Relaxed structures from a DFT study of one Cd atom on free-standing monolayer 1H-MoSe2 with one Se vacancy in the upper face

They can include metastable forms and reference structures, such as a clean host or a free molecule. Learned potentials proposed many of the starting structures, and made any amorphous part.

A slab (CdMo27Se53), relaxed in r2SCAN+rVV10:
81
Lattice="14.8664 8.5831 0 -14.8664 8.5831 0 0 0 17" pbc="T T F"
Se -0.001 0 6.7
Se -4.958 2.861 6.711
Se -1.661 2.885 6.664
Se 1.659 2.885 6.664
Se 4.956 2.861 6.711
Se -9.909 5.72 6.71
Se -6.606 5.722 6.711
Se -3.308 5.727 6.708
Se -0.001 5.725 6.71
Se 3.306 5.727 6.708
Se 6.604 5.722 6.711
Se 9.907 5.72 6.709
Se -11.539 8.578 6.664
Se -8.254 8.583 6.708
Se -4.956 8.583 6.716
Se -1.654 8.584 6.711
Se 1.652 8.585 6.711
Se 4.954 8.583 6.716
Se 8.252 8.583 6.708
Se 11.537 8.578 6.664
Se -6.609 11.442 6.711
Se -3.307 11.438 6.708
Se -0.001 11.442 6.711
Se 3.305 11.439 6.708
Se 6.607 11.442 6.711
Se -1.669 14.286 6.664
Se 1.667 14.286 6.664
Mo -1.691 0.975 8.29
Mo 1.688 0.975 8.29
Mo -0.001 3.798 8.349
Mo -11.578 6.684 8.349
Mo 11.576 6.684 8.349
Mo -0.001 15.215 8.29
Mo -6.61 3.815 8.369
Mo -3.298 3.816 8.36
Mo 3.296 3.816 8.36
Mo 6.608 3.815 8.369
Mo -8.258 6.678 8.367
Mo -4.956 6.674 8.372
Mo -1.656 6.676 8.367
Mo 1.654 6.676 8.367
Mo 4.954 6.674 8.372
Mo 8.256 6.678 8.367
Mo -9.914 9.53 8.36
Mo -6.61 9.537 8.372
Mo -3.303 9.538 8.372
Mo -0.001 9.535 8.369
Mo 3.301 9.538 8.372
Mo 6.608 9.537 8.372
Mo 9.912 9.53 8.36
Mo -4.956 12.394 8.367
Mo -1.658 12.403 8.36
Mo 1.655 12.403 8.36
Mo 4.954 12.395 8.367
Se -1.635 2.836 10.011
Se 1.634 2.836 10.011
Se -4.952 2.858 10.016
Se 4.95 2.858 10.016
Se -9.923 5.728 10.012
Se -6.611 5.721 10.028
Se -3.301 5.716 10.026
Se -0.001 5.71 10.012
Se 3.299 5.716 10.026
Se 6.609 5.721 10.028
Se 9.92 5.728 10.012
Se -11.594 8.58 10.011
Se -8.267 8.583 10.026
Se -4.957 8.583 10.029
Se -1.651 8.581 10.028
Se 1.649 8.581 10.028
Se 4.954 8.583 10.029
Se 8.265 8.583 10.026
Se 11.592 8.58 10.011
Se -6.608 11.446 10.028
Se -3.302 11.449 10.026
Se -0.001 11.449 10.016
Se 3.299 11.45 10.026
Se 6.606 11.446 10.028
Se -1.641 14.332 10.011
Se 1.638 14.332 10.011
Cd -0.002 0 10.336

A slab (CdMo27Se53), relaxed in r2SCAN+rVV10:
81
Lattice="14.8664 8.5831 0 -14.8664 8.5831 0 0 0 17" pbc="T T F"
Se -14.848 8.571 5.773
Se -1.647 2.829 5.896
Se 1.684 2.83 5.895
Se -9.895 5.712 5.944
Se 0.019 5.708 5.944
Se -11.555 8.594 5.894
Se 11.592 8.594 5.895
Se -4.935 14.295 5.944
Se -1.609 14.292 5.895
Se 1.646 14.292 5.894
Se -4.94 2.852 5.952
Se -6.59 5.713 5.964
Se -3.288 5.706 5.958
Se 3.325 5.706 5.958
Se 6.627 5.713 5.964
Se -8.243 8.576 5.958
Se -4.937 8.572 5.972
Se -1.634 8.57 5.964
Se 1.672 8.57 5.964
Se 4.974 8.572 5.972
Se 8.28 8.576 5.958
Se -9.889 11.435 5.952
Se -6.586 11.433 5.964
Se -3.28 11.432 5.958
Se 0.019 11.429 5.952
Se 3.317 11.432 5.958
Se 6.624 11.433 5.964
Mo -1.547 0.892 7.492
Mo -13.282 9.476 7.49
Mo 0.019 15.347 7.49
Mo -6.588 3.803 7.619
Mo -3.273 3.78 7.598
Mo 0.019 3.755 7.561
Mo 3.31 3.78 7.598
Mo -11.586 6.688 7.56
Mo -8.253 6.67 7.612
Mo -4.935 6.658 7.624
Mo -1.631 6.651 7.613
Mo 1.668 6.651 7.613
Mo 4.972 6.658 7.624
Mo 8.29 6.669 7.613
Mo -9.918 9.526 7.598
Mo -6.595 9.527 7.624
Mo -3.281 9.53 7.624
Mo 0.019 9.527 7.619
Mo 3.318 9.53 7.624
Mo 6.632 9.527 7.624
Mo 9.956 9.526 7.598
Mo -8.242 12.386 7.619
Mo -4.926 12.395 7.613
Mo -1.619 12.408 7.598
Mo 1.657 12.408 7.598
Mo 4.963 12.395 7.612
Mo -3.244 15.271 7.561
Se -1.578 2.743 9.211
Se 1.615 2.743 9.21
Se -9.94 5.738 9.247
Se 0.019 5.656 9.247
Se -11.664 8.577 9.21
Se 11.701 8.577 9.211
Se -4.89 14.321 9.247
Se -1.569 14.395 9.21
Se 1.606 14.395 9.21
Se -4.92 2.84 9.266
Se -6.6 5.712 9.275
Se -3.273 5.682 9.27
Se 3.31 5.682 9.27
Se 6.636 5.712 9.275
Se -8.272 8.575 9.27
Se -4.937 8.572 9.28
Se -1.629 8.562 9.275
Se 1.666 8.562 9.275
Se 4.974 8.572 9.281
Se 8.309 8.575 9.27
Se -9.91 11.423 9.265
Se -6.582 11.441 9.275
Se 6.619 11.441 9.275
Se -3.266 11.458 9.27
Se 0.019 11.452 9.265
Se 3.304 11.458 9.27
Cd 0.027 17.149 11.227

A slab (CdMo27Se53), relaxed in r2SCAN+rVV10:
81
Lattice="14.8664 8.5831 0 -14.8664 8.5831 0 0 0 17" pbc="T T F"
Cd -0.001 15.104 5.349
Se -0.001 0.009 8.143
Se -1.667 2.839 8.267
Se 1.665 2.84 8.267
Se -4.961 2.864 8.323
Se 4.959 2.864 8.323
Se -9.91 5.724 8.312
Se -6.608 5.725 8.335
Se -3.308 5.717 8.329
Se -0.001 5.72 8.314
Se 3.306 5.717 8.329
Se 6.606 5.725 8.335
Se 9.908 5.724 8.313
Se -11.572 8.609 8.264
Se -8.262 8.589 8.329
Se -4.957 8.583 8.343
Se -1.655 8.581 8.334
Se 1.652 8.581 8.334
Se 4.955 8.583 8.343
Se 8.26 8.589 8.329
Se 11.57 8.609 8.264
Se -6.607 11.444 8.335
Se -3.301 11.443 8.326
Se -0.001 11.437 8.316
Se 3.299 11.443 8.326
Se 6.605 11.444 8.335
Se -1.641 14.299 8.255
Se 1.638 14.299 8.255
Mo -0.001 15.35 9.842
Mo -0.001 3.768 9.928
Mo -11.602 6.703 9.927
Mo 11.599 6.703 9.927
Mo -13.298 9.486 9.867
Mo 13.296 9.487 9.867
Mo -6.608 3.815 9.99
Mo -3.293 3.792 9.97
Mo 3.29 3.792 9.97
Mo 6.605 3.815 9.99
Mo -8.271 6.682 9.983
Mo -4.954 6.67 9.995
Mo -1.651 6.663 9.983
Mo 1.649 6.663 9.983
Mo 4.952 6.67 9.995
Mo 8.269 6.682 9.983
Mo -9.936 9.539 9.97
Mo -6.615 9.539 9.995
Mo -3.3 9.542 9.994
Mo -0.001 9.538 9.987
Mo 3.298 9.542 9.994
Mo 6.612 9.539 9.995
Mo 9.934 9.539 9.97
Mo -4.946 12.407 9.981
Mo -1.638 12.42 9.965
Mo 1.636 12.42 9.965
Mo 4.944 12.407 9.981
Se -1.597 2.756 11.58
Se 1.595 2.756 11.58
Se -4.941 2.852 11.637
Se 4.938 2.852 11.637
Se -9.959 5.75 11.615
Se -6.619 5.724 11.646
Se -3.292 5.694 11.641
Se -0.001 5.668 11.616
Se 3.289 5.694 11.641
Se 6.616 5.724 11.646
Se 9.957 5.75 11.615
Se -11.68 8.586 11.58
Se -8.29 8.587 11.641
Se -1.649 8.574 11.645
Se 1.646 8.574 11.645
Se 8.288 8.587 11.641
Se 11.677 8.586 11.581
Se -6.601 11.454 11.645
Se -3.285 11.471 11.638
Se -0.001 11.466 11.632
Se 3.283 11.471 11.638
Se 6.598 11.454 11.645
Se -1.587 14.408 11.57
Se 1.584 14.409 11.57
Se -4.956 8.584 11.651
Se 4.953 8.584 11.651

A slab (CdMo27Se53), relaxed in r2SCAN+rVV10:
81
Lattice="14.8664 8.5831 0 -14.8664 8.5831 0 0 0 17" pbc="T T F"
Se 14.821 8.568 5.223
Cd 14.855 8.581 7.663
Se -1.632 2.797 8.438
Se 1.602 2.756 8.449
Se -11.665 8.585 8.44
Se 1.614 14.358 8.431
Se -4.952 2.862 8.464
Se 4.941 2.853 8.459
Se -6.612 5.728 8.467
Se -3.302 5.707 8.465
Se -0.002 5.703 8.456
Se 3.292 5.687 8.465
Se 6.613 5.723 8.468
Se 9.939 5.739 8.459
Se -8.29 8.591 8.465
Se -4.957 8.591 8.472
Se -1.653 8.581 8.468
Se 1.653 8.575 8.466
Se 4.958 8.576 8.472
Se 8.289 8.59 8.467
Se 11.665 8.615 8.458
Se 6.605 11.443 8.468
Se -6.603 11.45 8.468
Se -3.28 11.472 8.466
Se 0.002 11.45 8.462
Se 3.291 11.453 8.463
Se 4.943 14.31 8.455
Se -1.568 14.389 8.461
Mo -1.466 0.909 10.09
Mo -6.607 3.817 10.122
Mo -3.29 3.788 10.117
Mo -0.011 3.766 10.097
Mo 3.273 3.759 10.112
Mo 6.6 3.81 10.12
Mo -8.277 6.681 10.117
Mo -4.953 6.673 10.123
Mo -1.651 6.661 10.119
Mo 1.646 6.655 10.118
Mo 4.948 6.658 10.122
Mo 8.281 6.681 10.119
Mo 11.617 6.71 10.099
Mo -13.433 9.383 10.068
Mo -9.97 9.535 10.111
Mo -6.623 9.541 10.122
Mo 0.002 9.539 10.121
Mo 3.301 9.54 10.122
Mo 6.621 9.534 10.123
Mo 9.957 9.547 10.119
Mo -3.297 9.553 10.123
Mo -4.939 12.416 10.119
Mo -1.617 12.441 10.117
Mo 1.636 12.427 10.114
Mo 4.944 12.405 10.118
Mo 3.262 15.273 10.095
Mo 0.078 15.464 10.082
Se 1.576 2.716 11.74
Se -11.714 8.586 11.745
Se 11.698 8.603 11.746
Se -1.558 14.427 11.74
Se -1.61 2.77 11.759
Se 4.931 2.846 11.771
Se -4.945 2.858 11.777
Se -9.942 5.739 11.765
Se -6.617 5.729 11.776
Se -3.297 5.701 11.775
Se -0.001 5.683 11.765
Se 3.286 5.677 11.771
Se 6.616 5.721 11.774
Se 9.956 5.749 11.765
Se -8.302 8.591 11.771
Se -4.958 8.592 11.775
Se -1.651 8.579 11.776
Se 1.652 8.571 11.775
Se 4.957 8.575 11.775
Se 8.296 8.589 11.775
Se 6.601 11.447 11.776
Se -6.603 11.453 11.774
Se -3.276 11.479 11.773
Se 0.004 11.46 11.775
Se 3.287 11.462 11.774
Se 1.594 14.394 11.758

A slab (CdMo27Se53), relaxed in r2SCAN+rVV10:
81
Lattice="14.8664 8.5831 0 -14.8664 8.5831 0 0 0 17" pbc="T T F"
Cd 1.792 16.126 5.32
Se -0.012 0.006 8.176
Se -1.671 2.84 8.297
Se 1.662 2.843 8.287
Se -9.911 5.721 8.333
Se -0.004 5.722 8.342
Se 9.909 5.724 8.342
Se -11.566 8.612 8.291
Se 11.571 8.61 8.297
Se -1.632 14.305 8.287
Se 1.625 14.293 8.291
Se -4.962 2.864 8.352
Se 4.959 2.864 8.351
Se -6.609 5.725 8.362
Se -3.309 5.718 8.358
Se 3.304 5.717 8.357
Se 6.606 5.725 8.364
Se -8.262 8.592 8.356
Se -4.957 8.585 8.372
Se -1.656 8.582 8.364
Se 1.651 8.581 8.364
Se 4.953 8.583 8.372
Se 8.259 8.589 8.357
Se -6.607 11.445 8.364
Se -3.3 11.445 8.357
Se -0.002 11.438 8.351
Se 3.294 11.441 8.356
Se 6.603 11.443 8.362
Mo -1.573 0.908 9.902
Mo -11.605 6.699 9.944
Mo -13.298 9.486 9.883
Mo 0.001 15.356 9.883
Mo -6.609 3.815 10.017
Mo -3.295 3.793 9.999
Mo -0.004 3.769 9.955
Mo 3.288 3.79 9.995
Mo 6.604 3.815 10.018
Mo -8.273 6.683 10.008
Mo -4.955 6.671 10.023
Mo -1.653 6.663 10.012
Mo 1.648 6.663 10.011
Mo 4.951 6.669 10.024
Mo 8.269 6.682 10.012
Mo 11.6 6.701 9.955
Mo -9.935 9.54 10.002
Mo -6.615 9.539 10.024
Mo -3.301 9.543 10.024
Mo -0.003 9.538 10.019
Mo 3.297 9.541 10.024
Mo 6.611 9.538 10.023
Mo 9.933 9.539 9.999
Mo -4.947 12.407 10.011
Mo -1.639 12.422 9.995
Mo 1.636 12.416 10.002
Mo 4.942 12.406 10.008
Se -1.599 2.762 11.611
Se 1.592 2.752 11.602
Se -0.002 5.668 11.644
Se -9.963 5.751 11.637
Se 9.956 5.75 11.644
Se -11.683 8.583 11.603
Se 11.674 8.586 11.611
Se -1.587 14.41 11.602
Se 1.591 14.409 11.603
Se -4.944 2.853 11.666
Se 4.936 2.854 11.666
Se -6.622 5.725 11.672
Se -3.294 5.696 11.67
Se 3.288 5.692 11.668
Se 6.615 5.725 11.675
Se -8.29 8.585 11.67
Se -4.957 8.584 11.68
Se -1.651 8.574 11.675
Se 1.646 8.573 11.675
Se 4.953 8.583 11.68
Se 8.286 8.587 11.67
Se -6.602 11.454 11.675
Se -3.286 11.472 11.668
Se -0.004 11.464 11.666
Se 3.286 11.469 11.67
Se 6.597 11.454 11.672

A slab (CdMo27Se53), relaxed in r2SCAN+rVV10:
81
Lattice="14.8664 8.5831 0 -14.8664 8.5831 0 0 0 17" pbc="T T F"
Cd -13.109 9.591 5.349
Se 14.836 8.565 8.143
Se -1.693 2.828 8.263
Se 1.641 2.841 8.254
Se 4.939 2.852 8.316
Se -6.631 5.711 8.335
Se -3.331 5.705 8.328
Se -0.026 5.71 8.311
Se 3.284 5.707 8.325
Se 6.586 5.712 8.334
Se 9.89 5.71 8.314
Se -11.587 8.584 8.255
Se -8.283 8.574 8.326
Se -4.978 8.571 8.343
Se -1.677 8.57 8.335
Se 1.63 8.569 8.335
Se 4.933 8.571 8.343
Se 8.239 8.576 8.329
Se 11.552 8.594 8.267
Se -6.627 11.431 8.334
Se -3.321 11.432 8.329
Se -0.023 11.426 8.323
Se 3.275 11.43 8.329
Se 6.582 11.43 8.335
Se 9.883 11.434 8.323
Se -1.649 14.291 8.267
Se 1.602 14.287 8.264
Se 4.932 14.29 8.312
Mo 1.549 0.895 9.842
Mo -0.027 3.757 9.926
Mo 11.581 6.686 9.928
Mo 13.277 9.479 9.867
Mo -0.021 15.342 9.867
Mo 3.239 15.265 9.927
Mo -3.316 3.78 9.97
Mo 3.269 3.778 9.965
Mo 6.584 3.801 9.987
Mo 1.627 6.65 9.981
Mo -8.295 6.668 9.981
Mo -4.977 6.657 9.995
Mo -1.675 6.651 9.983
Mo 4.93 6.656 9.994
Mo 8.249 6.668 9.983
Mo -9.96 9.526 9.965
Mo -6.637 9.525 9.994
Mo -3.323 9.53 9.995
Mo -0.024 9.525 9.989
Mo 3.276 9.529 9.995
Mo 6.591 9.525 9.995
Mo 9.914 9.525 9.97
Mo -4.968 12.393 9.983
Mo -1.661 12.407 9.97
Mo 1.615 12.405 9.97
Mo 4.922 12.391 9.983
Mo 8.237 12.384 9.99
Se -1.618 2.747 11.58
Se 1.572 2.739 11.569
Se 4.914 2.838 11.632
Se -6.642 5.712 11.645
Se -3.315 5.682 11.641
Se -0.023 5.655 11.614
Se 3.267 5.678 11.638
Se 6.594 5.71 11.645
Se 9.935 5.736 11.616
Se -11.708 8.577 11.57
Se -8.315 8.574 11.638
Se -1.672 8.56 11.646
Se 1.625 8.559 11.645
Se 8.268 8.573 11.641
Se 11.659 8.575 11.58
Se -6.624 11.44 11.645
Se -0.023 11.45 11.637
Se 6.578 11.439 11.647
Se 9.904 11.422 11.637
Se -3.309 11.457 11.641
Se 3.263 11.455 11.641
Se 4.885 14.319 11.615
Se -1.612 14.393 11.58
Se 1.569 14.392 11.58
Se -4.98 8.571 11.651
Se 4.932 8.569 11.651
